Computed values

* AlAs₄In₆P₃ (space group Cm), Sn atom occupying an As lattice site (site 4 of 4), 1/12 substitution: r²SCAN DOS near E_F (about ±0.4 eV) 0.404 states/eV per atom
* B20 NiSi: r2SCAN+SOC DOS near E_F (about ±0.4 eV) 0.328 states/eV per atom
* alpha-Ti (space group P6₃/mmc), substitutional Fe, 1/36 substitution: PBEsol DOS near E_F (about ±0.4 eV) 1.329 states/eV per atom, degree of spin polarisation around E_F -0.78 %, total spin magnetic moment of the cell 3.317 μB, largest on-site spin moment 2.296 μB
* L12 Ir₃Nb, Ti atom occupying an Ir lattice site, 1/24 substitution: r2SCAN+SOC DOS near E_F (about ±0.4 eV) 0.446 states/eV per atom
* Ag₃Al₄Ba₂Ga (space group P-4m2), Mg atom occupying an Ag lattice site (4-fold site), 8.33% Mg-doped: r2SCAN+SOC DOS near E_F (about ±0.4 eV) 0.521 states/eV per atom
* Ge₄PdPtV₆ (space group Pm): HISS DOS near E_F (about ±0.4 eV) 0.362 states/eV per atom
* AuInMg (space group F-43m), Ag atom occupying an In lattice site, 1/16 substitution: PBEsol DOS near E_F (about ±0.4 eV) 0.419 states/eV per atom
* rock-salt InP, Hf atom occupying an In lattice site, 12.5% Hf-doped: HSE06 DOS near E_F (about ±0.4 eV) 0.230 states/eV per atom